HSE06 hybrid DFT predicts that kesterite Cu<sub>2</sub>ZnSnSe<sub>4</sub> has a theoretical E<sub>LUMO</sub> − E<sub>HOMO</sub> of 0.784 eV.

DFT-LDA predicts that a Sb-on-S substitution (site 1 of 2) in Cd<sub>2</sub>SSe [I2<sub>1</sub>2<sub>1</sub>2<sub>1</sub>] (1 of 8 replaced) has a theoretical E<sub>LUMO</sub> − E<sub>HOMO</sub> of 0.000 eV.

r2SCAN+D3(BJ) gives InGaSTe [P-6m2] a theoretical E<sub>LUMO</sub> − E<sub>HOMO</sub> of 0.000 eV.

HSE06 hybrid DFT gives a Te-on-Br substitution in a sheet of ScBr<sub>3</sub> (1 of 24 replaced) a theoretical E<sub>LUMO</sub> − E<sub>HOMO</sub> of 1.841 eV, a net magnetic moment of the simulation cell (spin only) of 1 μB and a highest spin magnetic moment among all atomic sites of 0.606 μB.

r2SCAN+D4 gives Cl substituting for Te (site 1 of 5) in CdHg5SeTe5 [P1] (1 in 10) a theoretical E<sub>LUMO</sub> − E<sub>HOMO</sub> of 0.000 eV.

HSE06 hybrid DFT predicts that Mg12CSe11 [Cc] (middle pair) has a theoretical E<sub>LUMO</sub> − E<sub>HOMO</sub> of 1.964 eV, a net magnetic moment of the simulation cell (spin only) of 4 μB and a highest spin magnetic moment among all atomic sites of 1.206 μB.

DD-r2SCANH predicts that a neutral vacant O site (site 2 of 3) in Cs<sub>3</sub>ReO<sub>5</sub> [Cmcm] (simulation box of 36 atoms) has a theoretical E<sub>LUMO</sub> − E<sub>HOMO</sub> of 3.428 eV.

HSE06 hybrid DFT predicts that In5Ga3As8 [R3] has a theoretical E<sub>LUMO</sub> − E<sub>HOMO</sub> of 0.049 eV.

HSE06 hybrid DFT predicts that Ga<sub>7</sub>P<sub>2</sub>AsSb<sub>4</sub> [R3m] has a theoretical E<sub>LUMO</sub> − E<sub>HOMO</sub> of 0.039 eV.

optB86b-vdW gives TiPt<sub>3</sub>S<sub>8</sub> [P-3m1] a theoretical E<sub>LUMO</sub> − E<sub>HOMO</sub> of 0.084 eV.

HSEsol gives Bi substituting for Te (next to 2 Cd and 2 Mg) in Mg3CdTe4 [P-4m2] (1 in 16) a theoretical E<sub>LUMO</sub> − E<sub>HOMO</sub> of 0.000 eV.

PBE0 predicts that Na<sub>4</sub>NpO<sub>5</sub> [I4/m] has a theoretical E<sub>LUMO</sub> − E<sub>HOMO</sub> of 4.796 eV and a highest spin magnetic moment among all atomic sites of 0.994 μB.

HSE06 hybrid DFT predicts that a neutral As vacancy (site 1 of 3) in Al6PAs5 [P-4m2] (48-atom cell) has a theoretical E<sub>LUMO</sub> − E<sub>HOMO</sub> of 0.000 eV and a highest spin magnetic moment among all atomic sites of 0.053 μB.

DD-RSH-CAM gives a Pd-on-Mg substitution in chalcopyrite MgSiAs<sub>2</sub> (1 of 16 replaced) a theoretical E<sub>LUMO</sub> − E<sub>HOMO</sub> of 1.208 eV.

HSE06 hybrid DFT gives a Bi-on-Te substitution in Cd<sub>3</sub>HgTe<sub>4</sub> [I-42m] (1 of 16 replaced) a theoretical E<sub>LUMO</sub> − E<sub>HOMO</sub> of 0.000 eV and a highest spin magnetic moment among all atomic sites of 0.258 μB.

HSE12s predicts that an O-on-F substitution (site 3 of 3) in VB<sub>2</sub>F<sub>8</sub> [C2/m] (6.25% O substitution) has a theoretical E<sub>LUMO</sub> − E<sub>HOMO</sub> of 3.414 eV, a net magnetic moment of the simulation cell (spin only) of 5 μB and a highest spin magnetic moment among all atomic sites of 2.471 μB.

HSE06 hybrid DFT gives a neutral vacant Y site in YScIn<sub>2</sub>N<sub>4</sub> [I4/mmm] (simulation box of 32 atoms) a theoretical E<sub>LUMO</sub> − E<sub>HOMO</sub> of 0.000 eV, a net magnetic moment of the simulation cell (spin only) of 3 μB and a highest spin magnetic moment among all atomic sites of 0.316 μB.

DFT (PBEsol) predicts that a neutral vacant Sc site (site 2 of 3) in Sc<sub>6</sub>Cu<sub>2</sub>O [P2<sub>1</sub>/c] (simulation box of 36 atoms) has a theoretical E<sub>LUMO</sub> − E<sub>HOMO</sub> of 0.000 eV.

r2SCAN+rVV10 predicts that a Fe-on-Ga substitution in In<sub>3</sub>GaAs<sub>3</sub>Sb [P1] (1 of 4 replaced) has a theoretical E<sub>LUMO</sub> − E<sub>HOMO</sub> of 0.000 eV.

DFT (PBEsol) predicts that a neutral Hg vacancy (site 2 of 3) in Hg3Zn3SeTe5 [Pm] (24-atom cell) has a theoretical E<sub>LUMO</sub> − E<sub>HOMO</sub> of 0.000 eV.

DFT (PBEsol) predicts that a neutral vacant In site (site 1 of 3) in In<sub>3</sub>Al<sub>3</sub>P<sub>4</sub>As<sub>2</sub> [P3m1] (simulation box of 36 atoms) has a theoretical E<sub>LUMO</sub> − E<sub>HOMO</sub> of 0.000 eV.

MS-PBEl predicts that a neutral vacant Rb site in RbCuCl<sub>3</sub> [I4/mmm] (simulation box of 40 atoms) has a theoretical E<sub>LUMO</sub> − E<sub>HOMO</sub> of 0.000 eV.

HSE06 hybrid DFT predicts that Co substituting for Rh in BiRhF6 [R-3] (1 in 4) has a theoretical E<sub>LUMO</sub> − E<sub>HOMO</sub> of 1.355 eV, a net magnetic moment of the simulation cell (spin only) of 4 μB and a highest spin magnetic moment among all atomic sites of 3.311 μB.

GW (G₀W₀@r2SCAN) predicts that a Se-on-vanadium substitution (4-fold site) in beta-V<sub>2</sub>O<sub>5</sub> [P2<sub>1</sub>/m] (1 of 8 replaced) has a theoretical E<sub>LUMO</sub> − E<sub>HOMO</sub> of 1.267 eV.